First-principles data

We ran ωB97X-D3(BJ) on the gas-phase addition Mo((CH3)3CN)2(N(CH3)2)2 + H2 → MoH((CH3)3CNH)((CH3)3CN)(N(CH3)2)2 and found that its entropy of the singlet transition state relative to the separated reactants at 298 K and 1 bar is -143.6 J/(mol K) and its ZPE correction to the singlet barrier height measured from the isolated reactants is 12.9 kJ mol⁻¹.
When Ge diffusion in bulk fcc Cu is calculated with RPBE (remark: the same calculation in r2SCAN missed its lab check), the relative energy of substitutional Ge, referenced to the most stable Ge state there is 0.00 eV and the relative energy of the substitutional Ge–vacancy pair on Cu sites, referenced to the most stable Ge state there is 0.84 eV.
When the reaction TiCpCl2* → TiCl2* + (Cp)* on Si-terminated C49-TiSi2(021) (axes a < c < b) is calculated with r²SCAN+rVV10//rev-vdW-DF2 (remark: this method puts whole depositions too far uphill; the surface itself rearranges), the reaction energy relative to isolated adsorbed species, without coadsorbate interactions is 1.34 eV.
When the reaction Ta-O + NH3 → Ta-NH2 + H-O of one molecule with one Ta-O bond in amorphous Ta2O5 (at one 2.04 Å bond picked for a low transition state, with the attacked Ta bonded to 6 O, and the leaving O to 2 Ta at an angle of 159° to the bond, with the molecule beside it, before it reacts) is calculated with r²SCAN+rVV10 (remark: a learned potential made the glass; other bonds change too), the Ta–O distance (attacked atom to leaving atom) is 2.13 Å, the internuclear distance r between the attacked tantalum and the nitrogen of the attacking molecule is 2.22 Å, the r(N_mol···H_transferred) is 1.02 Å and the distance of the transferred hydrogen atom from the leaving oxygen atom is 2.25 Å.
When IrBr4⁺ → IrBr3⁺ + Br (gas phase) is calculated with ωB97M-V//ωB97X-D3(BJ) (remark: not checked against measurements; a ground state's spin is unsure), the dissociation energy D_0 is 2.05 eV.
We ran scalar-relativistic r²SCAN on an isolated pair of neutral Al and As atoms (lowest electronic state found, spin-unrestricted) and found that its N↑ − N↓ at 0.5 Å separation is 0.00, its N↑ − N↓ at 0.6 Å separation is 0.00, its N↑ − N↓ at 0.7 Å separation is 0.00, its N↑ − N↓ at 0.8 Å separation is 0.00, its N↑ − N↓ at 0.9 Å separation is 0.00 and its N↑ − N↓ at 1 Å separation is 0.00.
When the reaction Ru(C6H6)(chd)* → Ru(C6H6)* + chd* on Ru/Si-terminated CsCl-type RuSi(110) (chd: 1,3-cyclohexadiene) is calculated with harmonic transition-state theory on optB88-vdW//rev-vdW-DF2 (remark: the same calculation in rev-vdW-DF2 missed its lab check on barriers; only an estimate, as no saddle converged), the log₁₀ of the forward rate constant kf (s⁻¹) at 200 °C is -16.8, the log₁₀ of the forward rate constant kf (s⁻¹) at 300 °C is -11.4, the log₁₀ of the forward rate constant kf (s⁻¹) at 400 °C is -7.6, the log10(k_rev/s⁻¹) at 300 °C, per site at unit coverages is -27.8 and the log₁₀ of the surface reaction probability per collision from the gas phase at 300 °C is -21.3.
We ran PBEsol ΔSCF on r²SCAN+rVV10 geometries on an O atom (in O2S; bonded to S, and to Si of the surface) of reacted SO2 (inserted into a surface Si-Si bond) on hydrogen-passivated Si(100)-2×1 surface with a single H on every dimer atom (coverage 0.85 per nm²) (remark: not checked against measurements; other products may be lower) and found that its O 1s binding energy shift relative to O bonded to S in gas-phase SO2 is -3.58 eV.
We ran r²SCAN+rVV10 on Mg(EtCp)2 adsorbed on hydroxylated α-Al2O3(0001), with 15.3 bridging OH per nm² (coverage 0.73 per nm², intact) (remark: partly dissociated, with a bond stretched by over 18%) and found that its shortest Mg-O bond length between adsorbate and surface is 2.04 Å, its largest change in magnesium-carbon bond length on adsorption is 1.831 Å and its largest change in d(C–C) from the free to the adsorbed molecule is 0.021 Å.
When the reaction O-H* + MoO2Cl2 → O-MoO2Cl* + HCl at a full inhibitor layer of ethanol (bound by EtOH + OH* → C2H5O* + H2O; 3.4 per nm²), less one molecule per cell, on amorphous SiO2 with 4.1 OH per 100 Å² of surface (1.45 nm² cell, gas at 10 Pa) is calculated with transition-state theory on ωB97M-V//r²SCAN+rVV10 (remark: not checked against measurements; one patch of a glass that a learned potential made; the slab has a lower form; with estimated vibrations), the Arrhenius activation energy of the reaction from the adsorbed state at 400 °C is 0.72 eV, the log10 k_fwd (k_fwd in s⁻¹, adsorbed reactant) at 400 °C is 7.8, the log10 of the rate constant of the reverse reaction in s⁻¹ at 400 °C is 8.5, the Arrhenius desorption energy E_des of the gaseous product, T = 400 °C is 0.37 eV, the log10 of the rate coefficient for desorption of the gaseous product in s⁻¹ at 400 °C is 12.4 and the base-10 logarithm of the reactive sticking coefficient, 400 °C is -4.4.
When the reaction O-H* + MoCl5 → O-MoCl4* + HCl on amorphous TiO2 with 4.1 OH per 100 Å² of surface (1.46 nm² cell, gas at 10 Pa) is calculated with transition-state theory on optB88-vdW//r²SCAN+rVV10 (remark: r2SCAN+rVV10 missed its lab check on sticking probabilities; includes a surface proton's move; one patch of a glass that a learned potential made; with estimated vibrations), the log10 of the site-normalized net reaction rate in s⁻¹ at 150 °C, with competing channels neglected is 4.2, the log10 of the site-normalized net reaction rate in s⁻¹ at 250 °C, with competing channels neglected is 4.1, the log10 of the site-normalized net reaction rate in s⁻¹ at 350 °C, with competing channels neglected is 4.0 and the log10 of the site-normalized net reaction rate in s⁻¹ at 450 °C, with competing channels neglected is 3.7.
We ran r2SCAN on Al-doped antipolar orthorhombic Pbca Hf0.5Zr0.5O2 with 6.25% Al on the cation sites and 1.56% charge-compensating O vacancies on the O sites (stress-free, one quasi-random Hf15Zr15Al2O63 cell) (remark: not checked against measurements) and found that its smallest pseudocubic lattice constant is 5.012 Å, its second-longest pseudocubic lattice parameter is 5.073 Å and its pseudocubic long-axis length is 5.220 Å.